orthorhombic WTaGe2Si2 (space group No. 38) by PET-OMat-S (machine-learned potential) → bulk modulus 172 GPa